With HSE, we obtain for a B-for-C substitution complexed with a vanadium-for-Si substitution in 4H-SiC (global-minimum configuration found for each charge state) (remark: not checked against measurements) an E_f(strained) − E_f(unstrained) for q = -1 at E_F = E_VBM, hydrostatic ΔV/V_0 = -1.5% of 182 meV, an E_f(strained) − E_f(unstrained) for q = -1 at E_F = E_VBM, hydrostatic ΔV/V_0 = +1.5% of -179 meV, a formation energy at -2% (001) biaxial strain relative to the unstrained crystal, charge state -1, Fermi level at the valence band maximum of 511 meV, a formation energy at +2% (001) biaxial strain relative to the unstrained crystal, charge state -1, Fermi level at the valence band maximum of -688 meV, a change in defect formation energy at -1% strain under uniaxial stress along [100] for charge state -1, most favorable orientation, Fermi level at the VBM of 36 meV and a change in defect formation energy at +1% strain under uniaxial stress along [100] for charge state -1, most favorable orientation, Fermi level at the VBM of -163 meV.
Calculations on a Ni-for-Sn substitution in cassiterite (SnO2) (global-minimum configuration found for each charge state) with HSE (remark: not checked against measurements) yield a ΔE_f (q = 0) at a hydrostatic volume change ΔV/V_0 = -1.5% of -211 meV, a ΔE_f (q = 0) at a hydrostatic volume change ΔV/V_0 = +1.5% of 197 meV, a change in defect formation energy at -2% biaxial strain in the (001) plane for charge state 0 of -320 meV, a change in defect formation energy at +2% biaxial strain in the (001) plane for charge state 0 of 255 meV, a change in defect formation energy at -1% strain under uniaxial stress along [100], charge state 0 of -30 meV and a change in defect formation energy at +1% strain under uniaxial stress along [100], charge state 0 of 30 meV.